First-principles data

| compound | case | functional | remark | substitution energy E_sub [eV] |
|---|---|---|---|---|
| fcc silver | Au(Ag) center, 1 in 27 | PW91 | doubtful: it includes the strain energy of another functional's geometry | -0.19 |